DFT-PBE predicts that Ca$_{2}$CuSi$_{3}$ (No. 51) has a net moment of 0.00 μB/atom.

DFT-r2SCAN gives Hf3Ni3Bi4 (I-43d) a density of 12.91 g/cm³, an energy above competing phases of 110 meV/atom and a cohesive energy of 4.46 eV/atom.

DFT-HSE06 predicts that hexagonal CsAlF4 (P-62m) has an energy of formation of -3.50 eV/atom.

DFT-PBE predicts that Mn$_{2}$Re (No. 227) has a volume of 12.0 Å³/atom.

DFT (r2SCAN) predicts that 3R-silver chromite (start: r²SCAN) has a band gap of the r2SCAN run from which G0W0 starts of 1.65 eV.

DFT-r2SCAN gives CrLi$_{3}$N$_{3}$ (No. 20) a calculated least direct gap of 1.60 eV.

DFT-r2SCAN predicts that sodium lutetium fluoride (No. 123) has an energy of formation of -3.93 eV/atom.

Measurements on VAs (Pnma) find a density of 6.28 g/cm³. DFT-r2SCAN predicts that MnP-type vanadium arsenide (No. 62) (no spin) has a density of 6.90 g/cm³, a cohesive energy of 4.34 eV/atom and a states at Fermi level of 0.41 per eV per atom.

r2SCAN+U predicts that F$_{3}$LiV (No. 161) has a density of 3.51 g/cm³.

DFT-r2SCAN predicts that CdH$_{6}$IrLi (No. 216) has a net moment of 0.00 μB/atom.

DFT-PBE predicts that Zr4CuHg3 (I4/mmm) has a volume of 20.5 Å³/atom.

r2SCAN+D4 gives AsAuF$_{8}$ (No. 2) a volume of 15.2 Å³/atom.

B3LYP gives Mn$_{2}$O$_{6}$V (No. 136) a volume of 9.5 Å³/atom.

r2SCAN+rVV10 gives Be$_{2}$CN$_{3}$Rb (No. 63) a calculated band gap of 1.69 eV.

r2SCAN+U+rVV10 predicts that CrVO5 (P4/n) has a largest atomic moment of 0.78 μB, a magnetisation of 0.00 T and a lead of parallel spins over the best other order of -6 meV per magnetic atom.

DFT-r2SCAN gives Mo$_{2}$Os$_{3}$Ti$_{3}$ (No. 160) a net moment of 0.00 μB/atom.

r2SCAN+rVV10 predicts that Y(OH)F2·H2O (Pnma) has a volume of 9.0 Å³/atom.

r2SCAN+rVV10 predicts that Bi$_{2}$CuRbSSe$_{3}$ (No. 63) has a shear modulus of 17.7 GPa and a Young's modulus of 47 GPa.

DFT-r2SCAN predicts that P$_{4}$RuSi$_{4}$ (No. 5) has a net moment of 0.00 μB/atom.

DFT-PBE gives YPtPb (P-62m) a net moment of 0.00 μB/atom.

Experiment gives VO2 (P21/c) a density of 4.65 g/cm³. r2SCANh gives VO2 (P21/c) a calculated least direct gap of 1.42 eV and a density of 4.20 g/cm³.

When SbSeI (Pnma) is measured, the band gap is 1.7 eV. DD-RSH-CAM with spin-orbit coupling predicts that SbSeI (Pnma) has a calculated band gap of 1.93 eV.

DFT-r2SCAN predicts that CGd$_{2}$N$_{4}$Ta$_{3}$ (No. 194) has a net moment of 0.00 μB/atom.

r2SCAN+D4 gives ClH$_{3}$O$_{2}$P (No. 1) a density of 1.87 g/cm³.

In experiments on Au2BaS4Sn (C2221), the density is 6.34 g/cm³ (orthorhombic, calculated from lattice parameters). r2SCAN+rVV10 gives Au$_{2}$BaS$_{4}$Sn (No. 20) a density of 6.40 g/cm³, an energy above competing phases of -12 meV/atom and a cohesive energy of 4.09 eV/atom.

DFT-r2SCAN gives BeMn$_{3}$Pt (No. 160) a largest atomic moment of 3.76 μB, a magnetisation of 0.63 T and a size of the spin polarisation at Fermi level of 3 %.

DFT-PBE gives Ir$_{4}$Sn$_{4}$Sr$_{3}$ (No. 217) a density of 9.17 g/cm³, an energy above competing phases of -31 meV/atom, a cohesive energy of 4.75 eV/atom and a states at Fermi level of 0.73 per eV per atom.

r2SCANh gives Li$_{2}$O$_{6}$SbTa (No. 148) a net moment of 0.00 μB/atom.

DFT-PBE gives CsBaScTe₃ (Cmcm) a density of 3.94 g/cm³, an energy above competing phases of 40 meV/atom and a cohesive energy of 3.70 eV/atom.

PBE0 predicts that F$_{6}$HgLuNa (No. 2) has a volume of 12.3 Å³/atom.

DFT-r2SCAN gives Na4AgHgF8 (I4/mmm) a net moment of 0.00 μB/atom.

DFT-r2SCAN gives LiSr2AgN2 (P42/mnm) an energy of formation of -0.53 eV/atom.